Simulation summary

In the lab, SrSO4 (α, rhombic, Pnma) shows a density of 3.96 g/cm³ (293 K). According to r2SCAN meta-GGA, SrSO4 (strontium sulphate) (space group I41/amd) has a ρ of 3.633 g cm⁻³, a mean nearest-neighbour (NN) spacing of 1.655 Å, an a of 7.252 Å, a unit-cell parameter c of 6.385 Å and a mean distance d_avg of the 8 nearest atoms from the Sr site of 2.571 Å.
At the r2SCAN meta-GGA level, ordered HgS0.75Se0.25 (space group Cm) shows a ρ of 7.548 g cm⁻³, a mean nearest-neighbour (NN) spacing of 2.576 Å, an a of 14.06 Å, a lattice constant b of 4.235 Å, a unit-cell parameter c of 7.335 Å and an interaxial angle β in the conventional cell of 100.0 deg.
At the r2SCAN meta-GGA level, Cu2TlAlS3Se (space group P1) shows a ρ of 5.269 g cm⁻³, a mean nearest-neighbour (NN) spacing of 2.335 Å, an a of 5.519 Å, a lattice constant b of 5.521 Å, a unit-cell parameter c of 6.742 Å and a mean distance d_avg of the 4 nearest atoms from the Tl site of 2.599 Å.
According to r2SCAN meta-GGA, ZnZr3Ti2 (space group P4/mmm) has a ρ of 6.073 g cm⁻³, a mean nearest-neighbour (NN) spacing of 2.979 Å, an a of 3.124 Å, a unit-cell parameter c of 12.18 Å and a mean distance d_avg of the 12 nearest atoms from the Zn site of 2.993 Å.
At the r2SCAN meta-GGA level, L12 CrPt3 (space group Pm-3m) (+0.75% biaxial strain in the (001) plane) shows a ρ of 17.77 g cm⁻³, a mean nearest-neighbour (NN) spacing of 2.754 Å, a smallest first-neighbour distance of chromium of 2.754 Å, a distance from chromium to the furthest atom in its first coordination sphere of 2.776 Å and a strain perpendicular to the (001) plane of -0.846 %.
According to r2SCAN meta-GGA, ordered Ba0.5Sr0.5Cu2 (space group P6/mmm) has a ρ of 5.703 g cm⁻³, a mean nearest-neighbour (NN) spacing of 2.752 Å, an a of 4.285 Å, a unit-cell parameter c of 8.775 Å and a mean distance d_avg of the 3 nearest atoms from the Cu site of 2.474 Å.
According to r²SCAN+rVV10, Ta2WSnSe8 (space group P3m1) has a ρ of 7.905 g cm⁻³, a mean nearest-neighbour (NN) spacing of 2.612 Å, an a of 3.482 Å, a unit-cell parameter c of 25.93 Å and a mean distance d_avg of the 6 nearest atoms from the Sn site of 2.674 Å.
At the r2SCAN meta-GGA level, Ga3AlPBi3 (space group Pmm2) shows a ρ of 6.460 g cm⁻³, a mean nearest-neighbour (NN) spacing of 2.624 Å, an a of 4.315 Å, a lattice constant b of 4.335 Å, a unit-cell parameter c of 12.29 Å and a mean distance d_avg of the 4 nearest atoms from the Bi site of 2.712 Å.
At the r2SCAN meta-GGA level, YAl3N4 (space group I-42m) shows a ρ of 3.889 g cm⁻³, a mean nearest-neighbour (NN) spacing of 1.948 Å, an a of 4.676 Å, a unit-cell parameter c of 8.819 Å and a mean distance d_avg of the 4 nearest atoms from the Al site of 1.923 Å.
At the r2SCAN meta-GGA level, Ba2La4SO7 (space group R3m) shows a ρ of 5.338 g cm⁻³, a mean nearest-neighbour (NN) spacing of 2.482 Å, an a of 7.566 Å, a unit-cell parameter c of 18.34 Å, an average distance between O and its 4 nearest neighbours of 2.499 Å and an average distance between S and its 4 nearest neighbours of 2.876 Å.
According to HSE06 hybrid DFT, LiNO2 (space group Imm2) has a ρ of 2.130 g cm⁻³, a mean nearest-neighbour (NN) spacing of 1.497 Å, an a of 3.230 Å, a lattice constant b of 5.070 Å, a unit-cell parameter c of 5.040 Å and a mean distance d_avg of the 7 nearest atoms from the Li site of 2.270 Å.
Experimentally, Mo2GaC (P63/mmc) has a density of 8.79 g/cm³ (theoretical density from lattice parameters) and a = 3.01, c = 13.18 Å (MAX phase). At the r2SCAN meta-GGA level, Mo2GaC MAX phase (space group P63/mmc) shows a ρ of 8.582 g cm⁻³, a mean nearest-neighbour (NN) spacing of 2.273 Å, an a of 3.058 Å, a unit-cell parameter c of 13.08 Å and a shortest interatomic distance involving Mo of 2.114 Å.